Simulation summary

formula & method & remark & result \\
\hline
the gas-phase reaction Se(NEt2)2 → Se(NHEt)(NEt2) + C2H4 & ωB97M(2)//PBE0-D3(BJ) & not checked against measurements & ΔrH(298 K) 80.5 kJ mol⁻¹ \\
gas-phase reaction WO2Cl2 + H2O → WO2Cl(OH) + HCl & ωB97M(2)//PBE0-D3(BJ) & not checked against measurements & ΔrH(298 K) 18.1 kJ mol⁻¹ \\
the gas-phase abstraction Si(CH3)3(N(CH3)2) + OH → Si(CH3)3(N(CH2)(CH3)) + H2O & CCSD(T)//ωB97X-D3(BJ) & - & reaction enthalpy ΔH$_r$ (298 K) -114.8 kJ mol⁻¹ \\
gas-phase reaction Pt(CH2CHCH2)2 → Pt + CH2CHCH2CH2CHCH2 & r2SCAN-D4//PBE0-D3(BJ) & not checked against measurements; spin-orbit coupling is treated only roughly; a ground state's spin is unsure & heat of reaction, ΔH, at 298 K 405.1 kJ mol⁻¹ \\
gas-phase reaction InMe3 + HF → InMe2F + CH4 & ωB97M-V//PBE0-D3(BJ) & not checked against measurements & ΔrH(298 K) -115.6 kJ mol⁻¹; free energy change ΔG for the reaction at 298 K, 1 bar -115 kJ mol⁻¹; free energy change ΔG for the reaction at 500 K, 1 bar -115 kJ mol⁻¹; free energy change ΔG for the reaction at 700 K, 1 bar -114 kJ mol⁻¹ \\
gas-phase reaction CH3N(CH3)CCH → CH3NCCH + CH3 & rev-vdW-DF2//PBE0-D3(BJ) & - & heat of reaction, ΔH, at 298 K 262.4 kJ mol⁻¹ \\
gas-phase reaction SiF3(NHEt) → SiF3(NH2) + C2H4 & ωB97M-V//PBE0-D3(BJ) & not checked against measurements & ΔrH(298 K) 66.1 kJ mol⁻¹; free energy change ΔG for the reaction at 298 K, 1 bar 19 kJ mol⁻¹; free energy change ΔG for the reaction at 500 K, 1 bar -14 kJ mol⁻¹; free energy change ΔG for the reaction at 700 K, 1 bar -48 kJ mol⁻¹ \\
gas-phase reaction Nb((CH3)3CN)(N(CH3)2)3 → Nb((CH3)3CN)(CH3NCH2)(N(CH3)2) + HN(CH3)2 & optB88-vdW//PBE0-D3(BJ) & not checked against measurements & heat of reaction, ΔH, at 298 K 228.9 kJ mol⁻¹ \\